Computed values

Compound & System & Theory & Remark & d$_{min}$(C_ads-Sr_surf) [Å] & d$_{min}$(O_ads-Sr_surf) [Å] & d$_{min}$(C_ads-O_surf) [Å] & Maximum adsorption-induced C–O bond length change [Å] & Largest-magnitude change in C-C bond length on adsorption (signed) [Å] & Maximum adsorption-induced O–H bond length change [Å] \\
\hline
acetylacetone (enol) adsorbed on bare tetragonal SrTiO3(001), SrO-ended & non-dissociative adsorption, θ = 0.83 nm⁻² & r2SCAN+rVV10 & the real surface's reconstruction is left out; at best metastable, as a reacted form is lower in r2SCAN+rVV10; a bond of the surface opens & 3.02 & 2.46 & 1.40 & 0.142 & 0.136 & -0.034 \\